Simulation summary

## trigonal LaHf2N3 in P-3m1
r²SCAN results
field gradient Vzz (La): -25.0 ×10²¹ V/m²
field gradient's asymmetry (La): 0.00
quadrupole coupling size (La): 125 MHz
highest NQR line (La): 26.7 MHz
field gradient Vzz (Hf): 7.89 ×10²¹ V/m²
field gradient's asymmetry (Hf): 0.00

## orthorhombic RbNa2Sn2Cl7 in Imm2
r2SCAN+rVV10 results
field gradient Vzz (Rb): 0.74 ×10²¹ V/m²
field gradient's asymmetry (Rb): 0.68
quadrupole coupling size (Rb): 2.40 MHz
highest NQR line (Rb): 1.29 MHz
field gradient Vzz (Na): 0.45 ×10²¹ V/m²
field gradient's asymmetry (Na): 0.71